compound & symmetry & method & remark & formation energy per atom [eV per atom] \\
\hline
ordered ScAl0.5In0.5Te3 & Cm, #8 & LDA & doubtful: it includes the strain energy of another functional's geometry & -0.7 \\